First-principles data

According to PBEsol, Ag4Cu5 (P-1) (remark: without LO-TO splitting) has an ω_max(Γ) of 212 cm-1. According to MACE-MPA-0 (machine-learned potential), BaPt2In (P63/mmc) (remark: without LO-TO splitting) has an ω_max(Γ) of 172 cm-1. According to PBEsol, AuAg5Zn6 (Cmmm, No. 65) (remark: without LO-TO splitting) has an ω_max(Γ) of 179 cm-1. At the PBEsol level, Pb3SnS3Se (R3m, No. 160) (remark: without LO-TO splitting) shows an ω_max(Γ) of 228 cm-1.